{"compound": "C dangling bond (backed by three C, a C on a Si site of the top layer) with added S near the interface of SiO2 on the polar faces of 4H-SiC (model 4)", "system": "interface 1 (SiO2 on the silicon face, (0001), of 4H-SiC), 1.1 Å into the 4H-SiC", "method": "HISS", "remark": "one site in one model; the site was built around H, so may be tight; a lower structure may be missing; its depth differs with its charge; not checked against measurements", "Eb(S) at constant q = 0 (vs. free S atom, Eb > 0 means bound) [eV]": 1.97, "Eb(S) at constant q = -1 (vs. free S atom, Eb > 0 means bound) [eV]": 3.30, "BE w.r.t. free S atom (positive = bound, midgap EF in 4H-SiC) [eV]": 1.97, "Eb vs. free S atom (EF = Ec of 4H-SiC, > 0 if bound) [eV]": 3.02}
{"compound": "V_O with added S near the a-HfO2/a-InGaZnO4 interface", "system": "d_int = 0.0 Å (in a-HfO2, from interface #1)", "method": "hybrid DFT (HSE06)", "remark": "one site in one model; includes a wider rearrangement of the stack; a lower structure may be missing; the defect moves or rebonds away from this site; not checked against measurements", "energy gain on capture of a free S atom (positive if bound), Fermi level at the a-InGaZnO4 valence band maximum [eV]": 11.63, "binding energy of S relative to a free S atom (positive if bound), Fermi level at midgap of amorphous InGaZnO4 [eV]": 6.38}